Computed values

With rev-vdW-DF2, we obtain for Hf in place of one Al atom in the top plane of the Al/Ni-terminated NiAl(110) surface (remark: this method missed its lab check on pure metals) an E<sub>f</sub>(Hf_Al) with respect to solid Hf and Al of 0.32 eV and a solute segregation energy (zero at the corresponding site 4.2 Å deep, negative where this site is more stable) of -0.41 eV.
Calculations on one Ru-for-Si substitution 4.2 Å deep in TaSi<sub>2</sub>(10-12) with Si termination with r2SCAN+rVV10 on rescaled rev-vdW-DF2 geometries (remark: the same calculation in rev-vdW-DF2 missed its lab check on pure metals) yield an E<sub>f</sub>(Ru_Si) with respect to solid Ru and Si of 1.76 eV.
With r2SCAN+rVV10 on rescaled rev-vdW-DF2 geometries, we obtain for the Si/Ti-terminated (131) surface of C54-structured TiSi<sub>2</sub> containing one Ge-on-Si point defect at a depth of 0.5 Å (axis convention a < b < c) (remark: the same calculation in rev-vdW-DF2 missed its lab check on pure metals; run without spin, though it may be magnetic) an E<sub>f</sub>(Ge_Si) with respect to solid Ge and Si of 0.03 eV and a solute segregation energy (zero at the corresponding site 4.6 Å deep, negative where this site is more stable) of -0.23 eV.
With BEEF-vdW on rescaled rev-vdW-DF2 geometries, we obtain for Ti in place of one Cu atom 4.1 Å below the Cu(111) surface (remark: the same calculation in rev-vdW-DF2 missed its lab check on pure metals) an E<sub>f</sub>(Ti_Cu) with respect to solid Ti and Cu of 0.22 eV.